tetragonal Sr5La2Sc2Ti4V2Sb2O17 (#139) by r2SCAN => shear modulus G 74 GPa, modulus of elasticity 186 GPa
orthorhombic CaPb2SnPo2Te2 (#47) by r²SCAN+rVV10 => shear modulus G 25 GPa, modulus of elasticity 63 GPa
monoclinic Rb7Li5Cd3Mn2Fe2Se14 (#5) by r²SCAN+rVV10 => shear modulus G 15 GPa, modulus of elasticity 38 GPa
hexagonal ScHf5Nb2Mn8Fe3 (#187) by r2SCAN => shear modulus G 76 GPa, modulus of elasticity 182 GPa
cubic Pd7Pt6Cu19 (#225) by r2SCAN => shear modulus G 47 GPa, modulus of elasticity 130 GPa
cristobalite-type BPO4 (I-4) by r²SCAN+rVV10 => shear modulus G 67 GPa, modulus of elasticity 150 GPa
cubic MgZrCu4 (#216) by r2SCAN => shear modulus G 61 GPa, modulus of elasticity 159 GPa
monoclinic AgSbS2 (silver antimony sulfide) (#15) by r2SCAN => shear modulus G 14 GPa, modulus of elasticity 39 GPa
cubic Be4N2Se (#227) by r2SCAN => shear modulus G 137 GPa, modulus of elasticity 321 GPa
cubic ordered Mg0.25Zn0.75S (#215) by r2SCAN => shear modulus G 30 GPa, modulus of elasticity 80 GPa
CrFeAl (P4/nmm) by r2SCAN => shear modulus G 89 GPa, modulus of elasticity 216 GPa
MnRhSi (Pnma) by r2SCAN => shear modulus G 77 GPa, modulus of elasticity 198 GPa
MnAlB4 (P6/mmm) by r2SCAN => shear modulus G 149 GPa, modulus of elasticity 352 GPa
tetragonal MnIrAl (#139) by r2SCAN => shear modulus G 91 GPa, modulus of elasticity 230 GPa
hexagonal FeOF (iron oxyfluoride) (#194) by r²SCAN+U => shear modulus G 49 GPa, modulus of elasticity 133 GPa
tetragonal Ni2Pd9InSe2 (#123) by r2SCAN => shear modulus G 45 GPa, modulus of elasticity 123 GPa
rhombohedral Sb2As2Se3 (#166) by r²SCAN+D4 => shear modulus G 24 GPa, modulus of elasticity 58 GPa
monoclinic La4SbO4I (#10) by r²SCAN+D4 => shear modulus G 43 GPa, modulus of elasticity 111 GPa
tetragonal Cr2SiO4 (chromium(II) orthosilicate) (#121) by r²SCAN+U => shear modulus G 55 GPa, modulus of elasticity 142 GPa
LiCr5Si8O24 (C2) by r²SCAN+U+rVV10 => shear modulus G 74 GPa, modulus of elasticity 191 GPa
Hf2Mn3Al (P63/mmc) by r2SCAN => shear modulus G 89 GPa, modulus of elasticity 204 GPa
rhombohedral HfNbFe3Cu (#160) by r2SCAN => shear modulus G 77 GPa, modulus of elasticity 199 GPa
calcite-type cobalt(II) carbonate by r²SCAN+U => shear modulus G 61 GPa, modulus of elasticity 160 GPa
Bi2MgO6 (P42/mnm) by r²SCAN+rVV10 => shear modulus G 70 GPa, modulus of elasticity 181 GPa